Computed values

compound  symmetry  case  method  calculated Eg (direct) [eV]
InGa3NP2As  Pmm2  +1.5% biaxial strain in the (001) plane  GW (G0W0 from r2SCAN)  0.703